DFT results

rev-vdW-DF2 gives the elementary step HCOOH* → HCO* + OH* over Ir(111) at an (EtCp) precoverage of 1.2 per nm² (1.61 nm² surface supercell) (remark: this method missed its lab check on clean surfaces' barriers) an intrinsic activation energy of the surface step, from the adsorbed reactant of 0.27 eV and an Ea of the reverse step, with the products adsorbed apart as the reference of 0.27 eV.
optB88-vdW//rev-vdW-DF2 gives the reaction CH3CCH2* → CH2CCH2* + H* on Mo/Si-terminated tetragonal MoSi2(110) (remark: the same calculation in rev-vdW-DF2 missed its lab check) an intrinsic activation energy of the surface step, from the adsorbed reactant of 0.27 eV.
rev-vdW-DF2 gives the reaction CoCp(CO)2* → CoCp(CO)* + CO* on Si-terminated CoSi2(111) precovered with 8.1 H per nm² (1.49 nm² surface supercell) (remark: this method missed its lab check on clean surfaces' barriers; the layer has a lower arrangement that the search missed) an intrinsic activation energy of the surface step, from the adsorbed reactant of 0.63 eV and an ETS relative to the gas-phase reactant of -0.75 eV.
rev-vdW-DF2 gives N2O* decomposition to N2* and O* on the (110) face of molybdenum carrying 2.3 acetylacetonate groups per square nanometer (1.75 nm² cell, acac: acetylacetonate) (remark: this method missed its lab check on clean surfaces' barriers; the layer rearranges into a higher form than its reference, and a lower one may exist; an adsorbed state may be short-lived; it may split as it lands; the layer has a lower arrangement that the search missed) an intrinsic activation energy of the surface step, from the adsorbed reactant of 0.03 eV.
RPBE//rev-vdW-DF2 gives adsorbed Ru(acac)2(CO)2 → adsorbed Ru(CH3C(O)CHC(CH2)O)(acac)(CO)2 + adsorbed H on Ru(10-15) pre-covered by CO at 5.9 nm⁻² (1.69 nm² cell, acac: acetylacetonate) (remark: the reactant is unbound in this method, so this means little) an intrinsic activation energy of the surface step, from the adsorbed reactant of 1.27 eV.
optB88-vdW//rev-vdW-DF2 predicts that the reaction Al(N(CH3)2)2(acac)* → Al(N(CH3)2)(acac)* + N(CH3)2* on Al-terminated NiAl(100) (acac: acetylacetonate) (remark: the same calculation in rev-vdW-DF2 missed its lab check) has an intrinsic activation energy of the surface step, from the adsorbed reactant of 0.56 eV and an ETS relative to the gas-phase reactant of -3.71 eV.
r2SCAN+rVV10//rev-vdW-DF2 predicts that BF2* → BF* + F* on Pt(111) (remark: the same calculation in rev-vdW-DF2 missed its lab check) has an intrinsic activation energy of the surface step, from the adsorbed reactant of 1.31 eV.
r2SCAN+rVV10//rev-vdW-DF2 predicts that the reaction SiCl4* → SiCl3* + Cl* on Si-terminated Mo3Si(110) precovered with 5.9 Si per nm² (1.35 nm² cell) (remark: the same calculation in rev-vdW-DF2 missed its lab check on clean surfaces' barriers) has an intrinsic activation energy of the surface step, from the adsorbed reactant of 1.21 eV, an Ea of the reverse step, with the products adsorbed apart as the reference of 1.02 eV and an ETS relative to the gas-phase reactant of 0.79 eV.
optB88-vdW//rev-vdW-DF2 gives CH3CCH_ads → CH3CC_ads + H_ads on aluminum-terminated Ni2Al3(10-11) (remark: the same calculation in rev-vdW-DF2 missed its lab check) an intrinsic activation energy of the surface step, from the adsorbed reactant of 1.46 eV and an ETS relative to the gas-phase reactant of -1.26 eV.
optB88-vdW//rev-vdW-DF2 predicts that SiF2CH3* → SiFCH3* + F* on Si-terminated HfSi(210) (b < c < a) (remark: the same calculation in rev-vdW-DF2 missed its lab check) has an intrinsic activation energy of the surface step, from the adsorbed reactant of 0.20 eV.
r2SCAN+rVV10//rev-vdW-DF2 gives the reaction Al(hfac)I* → Al(hfac)* + I* on Al/Cu-terminated θ-CuAl2(101) (hfac: hexafluoroacetylacetonate) (remark: the same calculation in rev-vdW-DF2 missed its lab check) an intrinsic activation energy of the surface step, from the adsorbed reactant of 0.22 eV.
optB88-vdW//rev-vdW-DF2 predicts that the surface reaction (CH3)2NNH2* → CH3N(CH2)NH2* + H* over Rh(111) at a Me-amd coverage of 2.5 per nm² (1.57 nm² cell, Me-amd: N,N'-dimethylacetamidinate) (remark: the same calculation in rev-vdW-DF2 missed its lab check on clean surfaces' barriers) has an intrinsic activation energy of the surface step, from the adsorbed reactant of 0.73 eV.
rev-vdW-DF2 predicts that H loss from Si3H8* to give SiH3SiH2SiH2* and H* on the Si-terminated (111) facet of NiSi2 already carrying 15.6 Ni adatoms per nm² (1.15 nm² surface supercell) (remark: this method missed its lab check on clean surfaces' barriers; an adsorbate has partly split; it may split as it lands) has an intrinsic activation energy of the surface step, from the adsorbed reactant of 0.25 eV.
rev-vdW-DF2 predicts that Cu(CF3C(O)CC(CF3)O)(ads) → Cu(ads) + CF3C(O)CC(CF3)O(ads) on η2-CuAl(001) (mixed Al/Cu termination, cell axes ordered b < c < a) (remark: this method missed its lab check; an earlier saddle may be higher) has an intrinsic activation energy of the surface step, from the adsorbed reactant of 0.20 eV.
optB88-vdW//rev-vdW-DF2 gives the surface step SiIOCH(CH2N(CH3)2)(CH3)* → SiOCH(CH2N(CH3)2)(CH3)* + I* on the Ni/Si-terminated NiSi(010) surface (axes b < a < c) (remark: the same calculation in rev-vdW-DF2 missed its lab check) an intrinsic activation energy of the surface step, from the adsorbed reactant of 0.24 eV.
optB88-vdW//rev-vdW-DF2 gives the reaction Al(CH3)2Cl* → Al(CH3)Cl* + CH3* on the Al/Sc termination of Al3Sc(111) precovered by Cp at 3.0 per nm² (2.03 nm² surface supercell) (remark: the same calculation in rev-vdW-DF2 missed its lab check on clean surfaces' barriers; the surface itself rearranges; may include a further rebuilding of the surface) an intrinsic activation energy of the surface step, from the adsorbed reactant of 0.96 eV.
RPBE//rev-vdW-DF2 predicts that SiCl2F* → SiClF* + Cl* on the Si/Ti-terminated C54-TiSi2(131) surface (lattice parameters a < b < c) has an intrinsic activation energy of the surface step, from the adsorbed reactant of 0.09 eV.
RPBE//rev-vdW-DF2 gives the surface reaction Co(CH2CHCH2)(CO)3(ads) → Co(CH2CHCH)(CO)3(ads) + H(ads) on Co/Si-terminated CoSi(100) initially covered with CO at 3.8 per nm² (1.56 nm² surface supercell) an intrinsic activation energy of the surface step, from the adsorbed reactant of 1.21 eV, an Ea of the reverse step, with the products adsorbed apart as the reference of 1.53 eV and an ETS relative to the gas-phase reactant of 1.25 eV.
rev-vdW-DF2 predicts that the reaction AlH2(MeCp)* → AlH(MeCp)* + H* on Al-terminated D023-ZrAl3(110) (remark: this method missed its lab check) has an intrinsic activation energy of the surface step, from the adsorbed reactant of 0.41 eV and an ETS relative to the gas-phase reactant of -2.19 eV.
RPBE//rev-vdW-DF2 predicts that the reaction Al(CH3CH(CH2)CH3)2Cl* → Al(CH3CH(CH2)CH3)2* + Cl* on Al/Ru-terminated RuAl(110) has an intrinsic activation energy of the surface step, from the adsorbed reactant of 0.37 eV and an ETS relative to the gas-phase reactant of -0.17 eV.